crystal, symmetry, system, theory, remark, result
cubic NpN (001) surface, "Fm-3m, no. 225", 14.4 Å thick layer, LDA, -, work function 2.86 eV
triclinic SnMgSb, "P1, no. 1", "neutral magnesium on the tin site (site 2 of 2), 24-atom supercell, elemental reference states", SevenNet-0 (machine-learned potential), doubtful, defect formation energy 0.07 eV
trigonal Ta2SrO6 (11-20) surface, "P-31m, no. 162", 5.3 Å thick layer, r²SCAN+D3(BJ)-ATM, -, electron affinity 2.03 eV
tetragonal Nb4Ta3, "I4/mmm, no. 139", "zirconium at the tantalum position (site 1 of 2), substitution level 1/15", PET-OMat-S (machine-learned potential), -, substitution energy 0.33 eV